hexagonal W-Pt-Cu compound WPtCu [P-6m2] | PET-OMAD-S (machine-learned potential) | bulk modulus B0 261 GPa